Calculated properties

According to DFT-HSE06, CaFeNb2N4 in #63 has a calculated band gap of 0.00 eV. At the DFT-r2SCAN level, Zr2Ti4In3N3 in C2/c shows a field gradient Vzz (Zr) of 3.70 ×10²¹ V/m², a field gradient's asymmetry (Zr) of 0.27, a quadrupole coupling size (Zr) of 15.8 MHz and a highest NQR line (Zr) of 4.66 MHz. At the DFT-r2SCAN level, RbMoO3(IO3) in #33 shows an electron mass (along c) of 1.1 m_e, an electron mass (along b) of 26 m_e and an electron mass (along a) of 46 m_e. According to DFT-r2SCAN, Ni9CuAl2 in #123 has an absorption of a small sphere in water (400 to 700 nm) of 17 μm²/μm³ and an absorption of a small sphere in water (700 to 1350 nm) of 3.6 μm²/μm³. At the r2SCAN+rVV10 level, Tl3Y2BiSe6 in #12 shows a mean Bader basin volume (Tl) of 30.5 Å³, a mean Bader basin volume (Y) of 15.4 Å³, a mean Bader basin volume (Bi) of 23.5 Å³ and a mean Bader basin volume (Se) of 33.5 Å³. According to DFT-r2SCAN, Heusler Au2ZrIn in #225 has a mean Bader charge (Au) of -1.13 e, a mean Bader charge (Zr) of 1.74 e and a mean Bader charge (In) of 0.52 e. At the DFT-r2SCAN level, Zr6B2CS3 in #12 shows an interband ε2 (3 eV) of 12 and an interband ε2 (5 eV) of 8.9. At the r2SCAN+rVV10 level, Hf4SiTe5 in C2/m shows an interband ε2 (0.5 eV) of 9.1, an interband ε2 (0.75 eV) of 9.5, an interband ε2 (1 eV) of 11, an interband ε2 (1.25 eV) of 14, an interband ε2 (1.5 eV) of 14 and an interband ε2 (2 eV) of 15. According to DFT-r2SCAN, La2PtGe2 in #12 has a permittivity at 633 nm (ε1) of 5.5 and a permittivity at 633 nm (ε2) of 17. At the r2SCAN+rVV10 level, Li4AgBr5 in #156 shows a calculated least direct gap of 2.56 eV. According to DFT-r2SCAN, NaCu2NbS4 in Ama2 has a quadrupole coupling size (Nb) of 31.2 MHz and a highest NQR line (Nb) of 5.18 MHz. According to DFT-r2SCAN, ZrPtZn in #63 (remark: metallic, and in good metals electrons carry most of the heat) has an electronic thermal conductivity by Wiedemann Franz at 300 K of 19 W/(m K), a bulk over shear modulus of 3.14, a longitudinal sound speed of 4.54 km/s, a transverse sound speed of 2.15 km/s, a mean sound speed of 2.42 km/s, a Debye temperature of 278 K and a minimum lattice thermal conductivity of 0.73 W/(m K).